DFT results

Task: estimate the N12-SX result for the (100) facet of CdLiCsTe₂ [I-4m2, #119] (slab thickness = 6.9 Å).
Answer: CBM depth below vacuum 2.5 eV

Task: estimate the HSE12s result for the (010) facet of GaIn₃NAs₃ [Cm, #8] (slab thickness = 6.0 Å).
Answer: CBM depth below vacuum 4.3 eV